Calculated properties

r2SCAN meta-GGA predicts that the (100) face of orthorhombic Hf2ZrN (Pnna, orthorhombic) (slab thickness = 11.1 Å) has a N(E) within ~0.2 eV of EF of 0.850 states/eV per atom.
r2SCAN meta-GGA gives a (110) thin film of YMnAu4 (≈8-Å-thick layer) a N(E) within ~0.2 eV of EF of 0.453 states/eV per atom, a degree of spin polarisation around EF of -28.83 % and a maximum local spin moment of 4.458 μ_B.
SCAN+rVV10 predicts that a (10-10) thin film of Hf6AgSb2 (roughly 13 angstroms thick, using the ordered phase's crystallographic axes, outermost hafnium atoms replaced by zirconium) has a N(E) within ~0.2 eV of EF of 0.926 states/eV per atom.
HSE12s gives the (10-10) face of hexagonal Sc2RhGa3 (P6_3/mmc, hexagonal) (slab thickness = 13.6 Å) a N(E) within ~0.2 eV of EF of 0.428 states/eV per atom.
DFT-LDA predicts that the (0001) surface of Pd3In (P63/mmc) (20.4 Å film) has a N(E) within ~0.2 eV of EF of 0.804 states/eV per atom.
DFT-LDA predicts that tetragonal RuNiCuAl2 (I4mm, tetragonal) has a N(E) within ~0.2 eV of EF of 0.433 states/eV per atom.
DFT-LDA predicts that the (010) face of monoclinic Au3InAl (P2_1/m, monoclinic) (slab thickness = 8.5 Å) (remark: doubtful) has a N(E) within ~0.2 eV of EF of 0.316 states/eV per atom.
HSE06 hybrid DFT gives the (100) face of orthorhombic TiPt5 (Cmmm, orthorhombic) (slab thickness = 7.7 Å) a N(E) within ~0.2 eV of EF of 0.590 states/eV per atom.
DFT (PBEsol) gives the (10-10) face of hexagonal CrIr2 (P-62m, hexagonal) (slab thickness = 12.4 Å) a N(E) within ~0.2 eV of EF of 1.067 states/eV per atom, a degree of spin polarisation around EF of 9.59 % and a maximum local spin moment of 2.083 μ_B.
HSE06 hybrid DFT predicts that the (110) face of tetragonal FePt4 (I4/m, tetragonal) (slab thickness = 13.0 Å) has a N(E) within ~0.2 eV of EF of 0.458 states/eV per atom, a degree of spin polarisation around EF of -35.19 % and a maximum local spin moment of 3.767 μ_B.
HSE06 hybrid DFT gives a (10-10) thin film of Zr6PdSe2 (roughly 13 angstroms thick, using the ordered phase's crystallographic axes, outermost zirconium atoms replaced by titanium) a N(E) within ~0.2 eV of EF of 0.442 states/eV per atom, a degree of spin polarisation around EF of -1.20 % and a maximum local spin moment of 1.448 μ_B.
WC predicts that the (001) face of tetragonal Sc2Ti2Sn2N (I4/mmm, tetragonal) (slab thickness = 7.4 Å) has a N(E) within ~0.2 eV of EF of 0.778 states/eV per atom.
HISS gives the (110) face of tetragonal Ba5Mg (P4/mmm, tetragonal) (slab thickness = 12.3 Å) a N(E) within ~0.2 eV of EF of 1.208 states/eV per atom.
HSE06 hybrid DFT predicts that Au2GaSn2 (Cmc21) has a N(E) within ~0.2 eV of EF of 0.214 states/eV per atom.
WC predicts that a (10-11) thin film of Pt2B (thickness ≈ 10 Å, Pd substituted for the outermost Pt) has a N(E) within ~0.2 eV of EF of 0.337 states/eV per atom.
HSE06 hybrid DFT gives the (11-20) face of rhombohedral Mo2CoNiSi2 (R3m, rhombohedral) (slab thickness = 5.8 Å) a N(E) within ~0.2 eV of EF of 0.463 states/eV per atom.
r2SCAN meta-GGA predicts that the (10-10) surface of IrRh2NiAl4 (R-3m) (4.8 Å film) has a N(E) within ~0.2 eV of EF of 0.473 states/eV per atom.
r2SCAN meta-GGA predicts that Sc4O5 (I4/m) has a N(E) within ~0.2 eV of EF of 0.315 states/eV per atom.
r2SCAN meta-GGA predicts that the (100) face of tetragonal SrAg2GaS4 (I-42m, tetragonal) (slab thickness = 13.5 Å) (remark: doubtful: the cells may differ in a second way, such as a distortion that only some of them made, so their differences needn't come from the stated change) has a N(E) within ~0.2 eV of EF of 0.401 states/eV per atom.
r2SCAN meta-GGA predicts that the (110) face of monoclinic Ag3Al7 (C2/m, monoclinic) (slab thickness = 11.5 Å) has a N(E) within ~0.2 eV of EF of 0.352 states/eV per atom.
HSEsol gives the (101) face of tetragonal Ru2IrSi3 (P4/mmm, tetragonal) (slab thickness = 8.4 Å) a N(E) within ~0.2 eV of EF of 0.304 states/eV per atom.
r²SCAN+SOC gives the (11-20) face of rhombohedral BaSrMgPd (R3m, rhombohedral) (slab thickness = 6.9 Å) a N(E) within ~0.2 eV of EF of 0.718 states/eV per atom.
r2SCAN meta-GGA gives the (100) face of monoclinic SrZn2Sn2 (P2_1/m, monoclinic) (slab thickness = 18.7 Å) a N(E) within ~0.2 eV of EF of 0.246 states/eV per atom.
r2SCAN meta-GGA predicts that tetragonal Nb2Fe (I4/mmm, tetragonal) has a N(E) within ~0.2 eV of EF of 0.670 states/eV per atom, an average vF of 4.175 10⁵ m/s, a degree of spin polarisation around EF of 28.23 % and a maximum local spin moment of 2.082 μ_B.